Formula	Space group	Theory	Remark	Result
lithium lanthanum thorium nitride (LiLaTh2N4)	Cmcm	r²SCAN	-	modulus of rigidity 47.5 GPa; Young's modulus (Y) 126 GPa; Poisson's ratio ν 0.33; volumetric mass density 8.59 g/cm³; bulk modulus B 124 GPa; universal elastic anisotropy index 4.0
C15H22O	P21	HSE06	-	calculated minimum vertical gap between the valence and conduction bands 4.66 eV; calculated energy gap including spin-orbit interaction 4.66 eV
intermetallic ScMgIr4	F-43m	r²SCAN	metallic, and in good metals electrons carry most of the heat	Pugh's ratio B/G 2.64; longitudinal sound velocity 4.89 km s⁻¹; shear-wave speed cs 2.45 km s⁻¹; average sound speed v_avg 2.75 km s⁻¹; Debye characteristic temperature 322 K; glass limit of κ_lat 0.84 W/mK
intermetallic Ba2Rh2Sn	C2/c	r²SCAN	-	bulk modulus B 58 GPa